DFT results

Compound	Case	Method	Remark	Integrated IR absorption intensity per cell, polarised along the surface normal [km/mol]
α-cristobalite SiO2(101) with 4.9 single silanols per nm²	band of the Sn-O stretch of OH bonded to Hf and Sn (one mode per cell) at the reacting site after the step Sn-O-H* + HfCl4 → Sn-O-HfCl3* + HCl (earlier: SnCl4 binds at O-H and loses Cl as HCl, then H2O replaces the grafted group's Cl with OH, releasing HCl (three times)), 1.6 nm² cell	GGA-PBEsol	not checked against measurements; the product may have lower forms; less sure, as it couples to atoms that were held	0.0